Simulation summary

| crystal | space group | case | functional | vacuum work function [eV] |
|---|---|---|---|---|
| tetragonal Ce2AsN2 | I4/mmm, No. 139 | (1 0 3) face | r²SCAN | 3.02 |